DFT results

With DFT-r2SCAN, we obtain for olivine-type Ca2GeO4 an average Ca vibrational frequency ω_av of 227 cm-1, an average Ge vibrational frequency ω_av of 295 cm-1 and an average O vibrational frequency ω_av of 434 cm-1.
With DFT-r2SCAN, we obtain for RbZnBe3F9 (P-6c2) an average Rb vibrational frequency ω_av of 77 cm-1, an average Zn vibrational frequency ω_av of 191 cm-1, an average Be vibrational frequency ω_av of 710 cm-1 and an average F vibrational frequency ω_av of 314 cm-1.
Calculations on rhombohedral Ga4HgP4Se (R3m) with DFT-r2SCAN yield an average Hg vibrational frequency ω_av of 65 cm-1, an average Ga vibrational frequency ω_av of 177 cm-1, an average P vibrational frequency ω_av of 312 cm-1 and an average Se vibrational frequency ω_av of 154 cm-1.
Calculations on monoclinic RhAg2SrF8 (P2/m) with DFT-r2SCAN yield an average Ag vibrational frequency ω_av of 99 cm-1, an average Sr vibrational frequency ω_av of 124 cm-1, an average Rh vibrational frequency ω_av of 259 cm-1 and an average F vibrational frequency ω_av of 278 cm-1.
Calculations on GeP (R-3m) with r2SCAN+rVV10 yield an average Ge vibrational frequency ω_av of 193 cm-1 and an average P vibrational frequency ω_av of 290 cm-1.
With r2SCAN+U, we obtain for orthorhombic Mo2CaO4 (Pmmn) an average Ca vibrational frequency ω_av of 213 cm-1, an average Mo vibrational frequency ω_av of 218 cm-1 and an average O vibrational frequency ω_av of 436 cm-1.
Calculations on triclinic C10H16N2O8 (P-1) with r2SCAN+rVV10 yield an average C vibrational frequency ω_av of 874 cm-1, an average H vibrational frequency ω_av of 1708 cm-1, an average O vibrational frequency ω_av of 489 cm-1 and an average N vibrational frequency ω_av of 719 cm-1.
With r2SCAN+rVV10, we obtain for tetragonal SrTe2 (I4/mcm) an average Sr vibrational frequency ω_av of 104 cm-1 and an average Te vibrational frequency ω_av of 92 cm-1.